Computed values

CCSD(T)//ωB97X-D3(BJ) run on the gas-phase dissociative ionization e⁻ + SiH2(OH)2 → SiH(OH)2 + H⁺ + 2 e⁻ (remark: not checked against measurements) finished: 0 K thermochemical limit for the reaction = 17.65 eV
CCSD(T)//ωB97X-D3(BJ) run on gas-phase dissociative ionization e⁻ + Si(nPr)F3 → SiF3⁺ + nPr + 2 e⁻ (remark: not checked against measurements) finished: 0 K thermochemical limit for the reaction = 13.30 eV
r2SCAN-D4//ωB97X-D3(BJ) run on the gas-phase dissociative ionization e⁻ + GeH(vinyl) → Ge(vinyl) + H⁺ + 2 e⁻ (remark: not checked against measurements) finished: 0 K thermochemical limit for the reaction = 16.45 eV
CCSD(T)//ωB97X-D3(BJ) run on gas-phase dissociative ionization e⁻ + MeCHO → HCO⁺ + CH3 + 2 e⁻, parent molecule: acetaldehyde finished: 0 K thermochemical limit for the reaction = 11.67 eV
r2SCAN-D4//ωB97X-D3(BJ) run on gas-phase dissociative electron attachment e⁻ + InHEt2 → InEt2⁻ + H (remark: not checked against measurements) finished: 0 K thermochemical limit for the reaction = 1.65 eV
ωB97M-V//ωB97X-D3(BJ) run on gas-phase dissociative electron attachment e⁻ + In(CH2tBu)Cl2 → InCl2⁻ + CH2tBu (remark: not checked against measurements) finished: 0 K thermochemical limit for the reaction = -0.61 eV
PBE0-D3(BJ)//ωB97X-D3(BJ) run on gas-phase dissociative ionization e⁻ + TiCl3(OPh) → TiCl3 + OPh⁺ + 2 e⁻ (remark: not checked against measurements) finished: 0 K thermochemical limit for the reaction = 11.88 eV
PBE0-D3(BJ)//ωB97X-D3(BJ) run on the gas-phase dissociative electron attachment e⁻ + CHF2CH2 → C2H3F + F⁻, parent molecule: 2,2-difluoroethyl radical (remark: not checked against measurements) finished: 0 K thermochemical limit for the reaction = -0.85 eV
PBE0-D3(BJ)//ωB97X-D3(BJ) run on dissociative electron attachment to gas-phase C2H5Cl giving CH2ClCH2⁻ (a weakly bound complex of fragments) + H, parent molecule: chloroethane (remark: not checked against measurements) finished: 0 K thermochemical limit for the reaction = 1.45 eV
B2GP-PLYP-D3(BJ)//ωB97X-D3(BJ) run on the gas-phase dissociative ionization e⁻ + InCl(NEt2) → In(NEt2)⁺ + Cl + 2 e⁻ (remark: not checked against measurements) finished: 0 K thermochemical limit for the reaction = 9.12 eV
B2GP-PLYP-D3(BJ)//ωB97X-D3(BJ) run on process e⁻ + SnF(NH2)2 → SnF(NH2)⁻ + NH2 (DEA, gas phase) (remark: not checked against measurements) finished: 0 K thermochemical limit for the reaction = 0.54 eV
PBE0-D3(BJ)//ωB97X-D3(BJ) run on gas-phase dissociative ionization e⁻ + HfCp(OMe)2 → HfCp(OMe) + OCH3⁺ (rearranged) + 2 e⁻ (remark: not checked against measurements) finished: 0 K thermochemical limit for the reaction = 12.29 eV
CCSD(T)//ωB97X-D3(BJ) run on the gas-phase ion-pair formation e⁻ + SiCp → Si⁺ + Cp⁻ + e⁻ (remark: not checked against measurements) finished: 0 K thermochemical limit for the reaction = 9.30 eV
PBE0-D3(BJ)//ωB97X-D3(BJ) run on WOCl3(C2H4) + Cl⁺ + 2e⁻ channel in the electron ionization of gas-phase WOCl4(C2H4) (remark: not checked against measurements) finished: 0 K thermochemical limit for the reaction = 15.67 eV
ωB97M-V//ωB97X-D3(BJ) run on reaction GeH3(CH=CH2)(g) + e⁻ → GeH3(g) + C2H3⁻(g) (remark: not checked against measurements) finished: 0 K thermochemical limit for the reaction = 2.92 eV
B2GP-PLYP-D3(BJ)//ωB97X-D3(BJ) run on the gas-phase dissociative electron attachment e⁻ + B(NCO)3 → B(NCO)2⁻ + NCO (remark: not checked against measurements) finished: 0 K thermochemical limit for the reaction = 4.57 eV
PBE0-D3(BJ)//ωB97X-D3(BJ) run on the gas-phase dissociative ionization e⁻ + NbF4(NHMe) → NbF4 + NHMe⁺ (rearranged) + 2 e⁻ (remark: not checked against measurements) finished: 0 K thermochemical limit for the reaction = 9.30 eV
CCSD(T)//ωB97X-D3(BJ) run on dissociative electron attachment to gas-phase FeOBr2 yielding FeOBr⁻ + Br (remark: not checked against measurements; some of this molecule's thresholds have a large triples correction) finished: 0 K thermochemical limit for the reaction = -0.76 eV
r2SCAN-D4//ωB97X-D3(BJ) run on gas-phase dissociative ionization e⁻ + Nb(NtBu)H3 → NbH3 + NtBu⁺ (rearranged) + 2 e⁻ (remark: not checked against measurements; the double hybrid and the other functionals disagree; a structure keeps a stray imaginary mode) finished: 0 K thermochemical limit for the reaction = 11.75 eV
r2SCAN-D4//ωB97X-D3(BJ) run on gas-phase dipolar dissociation e⁻ + W(C6H6)(CO)3 → W(CO)3⁻ + C6H6⁺ + e⁻ (remark: not checked against measurements) finished: 0 K thermochemical limit for the reaction = 10.35 eV
ωB97M-V//ωB97X-D3(BJ) run on the gas-phase dissociative ionization e⁻ + SeO2F → SeO2 + F⁺ + 2 e⁻ (remark: not checked against measurements) finished: 0 K thermochemical limit for the reaction = 19.24 eV
r2SCAN-D4//ωB97X-D3(BJ) run on dissociative electron attachment to gas-phase GeFCl2 yielding GeFCl⁻ + Cl (remark: not checked against measurements) finished: 0 K thermochemical limit for the reaction = 0.80 eV
r2SCAN-D4//ωB97X-D3(BJ) run on Br⁻ formation from gaseous SnBr2 by electron-induced ion-pair dissociation, leaving SnBr⁺ (remark: not checked against measurements) finished: 0 K thermochemical limit for the reaction = 7.25 eV
B2GP-PLYP-D3(BJ)//ωB97X-D3(BJ) run on the gas-phase dissociative electron attachment e⁻ + IrHCl2 → IrHCl⁻ + Cl (remark: not checked against measurements) finished: 0 K thermochemical limit for the reaction = 1.07 eV